Calculated properties

Compound, Case, Theory, Result
adsorbed CH2CHI on Cu(111), -, rev-vdW-DF2, shortest bond from adsorbate I to surface Cu 2.75 Å; C-H bond length within the adsorbate 1.09 Å; C-C bond length within the adsorbate 1.33 Å; C-I bond length within the adsorbate 2.12 Å
EtI adsorbed on bare Cu2O(111), "molecular adsorption, coverage 0.81 nm⁻²", r²SCAN+rVV10, shortest bond from adsorbate I to surface Cu 2.45 Å; largest change in I-C bond length on adsorption 0.032 Å; largest change in C-H bond length on adsorption 0.006 Å; largest change in C-C bond length on adsorption -0.005 Å